Calculated properties

Mg3Pd4Sn2 (P-3m1, #164) was studied in r²SCAN, where its bandwidth of hyperbolic dispersion equals 0.00 eV and its average interband ε₂ between 800 and 2500 nm equals 23.

Within r²SCAN, Ba3Cu4Zn2 (C2/m, #12) is found to have a bandwidth of hyperbolic dispersion of 0.00 eV and an average interband ε₂ between 800 and 2500 nm of 38.

Within r2SCAN+rVV10, Ba2In2Bi5 (P4/mmm, #123) is found to have a bandwidth of hyperbolic dispersion of 0.00 eV and an average interband ε₂ between 800 and 2500 nm of 41.

La3Sb2Te (P-3m1) was studied in r2SCAN+rVV10, where its bandwidth of hyperbolic dispersion equals 0.00 eV and its average interband ε₂ between 800 and 2500 nm equals 0.48.

Sc2Hf2Zr5 (C2/m, #12) was studied in r²SCAN, where its bandwidth of hyperbolic dispersion equals 0.00 eV and its average interband ε₂ between 800 and 2500 nm equals 42.

Zr2Au3Al (Fmmm, #69) was studied in r²SCAN, where its bandwidth of hyperbolic dispersion equals 0.00 eV and its average interband ε₂ between 800 and 2500 nm equals 33.

Ta2Ni7 (C2/m) was studied in r²SCAN, where its bandwidth of hyperbolic dispersion equals 0.00 eV and its average interband ε₂ between 800 and 2500 nm equals 62.

CaZn6Si2 (P4/mmm, #123) was studied in r²SCAN, where its bandwidth of hyperbolic dispersion equals 0.00 eV and its average interband ε₂ between 800 and 2500 nm equals 39.